Computed values

According to PBE0-D3(BJ)/SMD//B3LYP-D4, the aqueous cleavage of the Sn-O bond of Sn(OH)3-OIn(OH)2(H2O) (a cluster model of an oxide of In, Ga, Zn or Sn, such as IGZO or ITO) by H2O2 (keeping its O-O bond) (3 further explicit waters, etchant at 1 mol/L, a path on which the metal first binds the new group) (remark: this method missed its lab check; the change with temperature is unreliable; the metal has fewer neighbors than in many solids, so may react far more easily than its film; the metal may hold too few waters; ωB97M-V's barriers on metals are below measured ones; forms with a further bridge, which can be much lower, were left out) has a log10 of the Eyring rate per bond in s⁻¹ (80 °C, 1 mol/L of etchant) of 6.7.

According to PBE0-D3(BJ)/SMD//B3LYP-D4, the aqueous cleavage of the Si-N bond of Si(NH2)3-N(SiH3)2 (a cluster model of silicon nitride) by H2O2 with its O-O bond intact (3 extra explicit H2O, [etchant] = 1 M, associative pathway) (remark: this method missed its lab check; the change with temperature is unreliable; probably overstates the barrier, as another protonated group would leave first; rough, as its top isn't a saddle; ωB97M-V's Si-N barriers are far below those from measured etch rates) has a log10 of the Eyring rate per bond in s⁻¹ (80 °C, 1 mol/L of etchant) of 1.8.

According to r2SCAN-D4/SMD//B3LYP-D4, the aqueous reaction Si(NHSiH3)(NH2)2-NH2 + H2F3⁻ (Si–N scission, SiN_x cluster model) (3 extra explicit H2O, [etchant] = 1 M, associative pathway) (remark: this method missed its lab check; the change with temperature is unreliable; ωB97M-V's Si-N barriers are far below those from measured etch rates) has a log10 of the Eyring rate per bond in s⁻¹ (80 °C, 1 mol/L of etchant) of 8.9.

At the ωB97M-V/C-PCM//B3LYP-D4 level, Si-H oxidation in Si(SiH3)(OH)2-H by H2O2 with NH3 in water (Si cluster model) (3 more explicit waters, c(etchant) = 1 mol/L, etchant preassembled, oxidation in multiple steps) (remark: this method missed its lab check; the change with temperature is unreliable) shows a log10 of the Eyring rate per bond in s⁻¹ (80 °C, 1 mol/L of preassociated etchant) of -0.5.

According to LC-ωPBE-D3(BJ)/SMD//B3LYP-D4, GeH(SiH3)2-H + NH2O⁻ (aqueous Ge-H cleavage, SiGe cluster model) (with 3 extra water molecules treated explicitly, 1 mol L⁻¹ etchant, direct pathway involving no adduct) (remark: this method missed its lab check; the change with temperature is unreliable; ωB97M-V's barriers for Ge and SiGe are far above those from measured etch rates) has a log10 of the Eyring rate per bond in s⁻¹ (80 °C, 1 mol/L of etchant) of -7.6.

At the DLPNO-CCSD(T)/CBS//B3LYP-D4 plus ωB97M-V/SMD solvation level, the aqueous cleavage of the Si-H bond of SiH(NH2)2-H (a cluster model of hydrogen-rich nitride or polysilazane) by F⁻ (3 further explicit waters, etchant at 1 mol/L, associative path) (remark: this method missed its lab check; the change with temperature is unreliable) shows a log10 of the Eyring rate per bond in s⁻¹ (80 °C, 1 mol/L of etchant) of -2.8.

At the r2SCAN-D4/SMD//B3LYP-D4 level, the aqueous-phase reaction of HF and H3O⁺ with the Si cluster model SiHF2-SiH3 that breaks the Si–Si bond (3 more waters included explicitly, 1 mol dm⁻³ etchant with its components already associated, proceeds associatively) (remark: this method missed its lab check; the change with temperature is unreliable) shows a log10 of the Eyring rate per bond in s⁻¹ (80 °C, 1 mol/L of preassociated etchant) of -4.5.

At the ωB97M-V/SMD//B3LYP-D4 level, H3PO4 cleavage of the Ti-N bond in Ti(NH2)3-NHTi(NH2)3, a cluster model of N-rich Ti nitride, in aqueous solution (pathway with the entering group first bound to the metal, at 1 M etchant with 3 more explicit waters) (remark: this method missed its lab check; the metal has fewer neighbors than in many solids, so may react far more easily than its film; the metal may hold too few waters; ωB97M-V's barriers on metals are below measured ones; forms with a further bridge, which can be much lower, were left out) shows a log10 of the Eyring rate per bond in s⁻¹ (25 °C, 1 mol/L of etchant) of 2.9.